Simulation summary

| Crystal | System | Theory | Remark | Isotropic ⁹¹Zr hyperfine coupling a [MHz] |
|---|---|---|---|---|
| monoclinic ZrO2 | H-N pair (H_i–N_O), charge +1, spin 1/2, on the O site with 3 Zr at a mean 2.09 Å, about C1 symmetry, nucleus: Zr with 6 O at 2.05 to 2.23 Å and 1 N at 2.37 Å, 2.37 Å from the atom with the most spin | PBEsol on HSE06 geometries | this charge is never the stable one; the isotropic part is numerically unsure by about 3 MHz; the isotropic part lacks core polarization | -1.66 |